Simulation summary

monoclinic Hf2 Se4 Te2 Zr1 in No. 8, in the Hf2TiSe4Te2 lattice by rev-vdW-DF2 → mean density of states in a window of roughly ±0.2 eV centred on E_F 0.223 states/eV per atom
UCu2As2 in P-3m1 by LDA+U → net spin moment 0.4 Bohr magnetons per atom
tetragonal N1 Nb1 Zr1 in No. 129 by r²SCAN → average volume per atom 14 Å³/atom
GaSF in P3m1, at 2 GPa by HSE06+D3 → theoretical min. direct gap 4.704 eV, harmonic average of the effective mass of holes over crystal directions 0.586 m_0
orthorhombic Co2 Ni1 Pt2 in No. 44, -2.25% biaxial strain parallel to (001), zero out-of-plane strain by EAM (force field) → strain-induced change in total energy 18.16 meV per atom, direction-averaged in-plane stress σ_ip (positive for tension) -10.85 GPa
orthorhombic Ge1 La1 Ni2 in No. 63, biaxial ε_∥ = -0.8%, (001) plane by HSE → theoretical band gap E_g 0.0 eV
hexagonal C1 Ga1 Mn1 Nb1 in No. 187 by PET-OMat-S (machine-learned potential) → c44 114.6 GPa, VRH Poisson's ratio 0.236, v_L (polycrystal) 6.114 km/s, aggregate shear-wave velocity V_S 3.595 km/s, Debye temperature (elastic) 505.0 K
rhombohedral C4 Cl3 Co1 O4 Pb1 in No. 146, in the C4Cl3CoO4Ge lattice by HISS → theoretical min. direct gap 4.188 eV, harmonic average of the effective mass of holes over crystal directions 3.461 m_0
trigonal Co1 Cu1 F6 Rh1 in No. 149 by rSCAN (remark: doubtful: it includes the strain energy of another functional's geometry) → formation enthalpy -1.8 eV/atom
Co3Ni in I4/mmm by GGA-PBEsol → net spin moment 1.4 Bohr magnetons per atom
Mg2TeSO8 in P-4m2 by HSE → a 5.764 Å, lattice parameter c 8.164 Å, crystallographic density D_x 2.059 g/cc, nearest-neighbor distance averaged over all atoms 1.665 Å
cubic Co2 Mn1 in No. 227, in the TiCo2 lattice by PET-OMat-S (machine-learned potential) → shear modulus (VRH average) 51.61 GPa, isotropic Young's modulus in the Voigt–Reuss–Hill (VRH) scheme 139.9 GPa, c11 200.3 GPa, c12 141.0 GPa, c44 74.74 GPa, VRH Poisson's ratio 0.355
tetragonal As1 Fe2 Ni9 in No. 123, under 7.5 GPa pressure by LDA → mean density of states in a window of roughly ±0.4 eV centred on E_F 0.926 states/eV per atom, spin polarisation near the Fermi level -43.52 %, maximum spin magnetic moment on a single atom 2.670 μ_B
monoclinic Al8 Ir1 Rh5 in No. 10 by r²SCAN → min. Al–1NN distance 2.490 Å, first-shell Al bond distance (max.) 3.110 Å
HfTa2W8 in C2/m by vdW-DF-cx → mean density of states in a window of roughly ±0.4 eV centred on E_F 0.523 states/eV per atom
triclinic As1 Bi1 Cd1 O5 in No. 2, biaxial ε_∥ = +1.5%, (001) plane by r²SCAN (remark: doubtful) → harmonic average of the effective mass of holes over crystal directions 2.517 m_0